Simulation summary

IrAl$_5$ (R$\bar{3}$c), +0.8% isotropic strain within the (0001) plane by PBEsol → cell volume per atom 15 A^3/atom
LaBiAl$_2$O$_6$ (P$\bar{3}$m1) by PBEsol → lowest q = 0 optical phonon frequency ν$_{opt}$ (minus sign if imaginary) 67.18 cm-1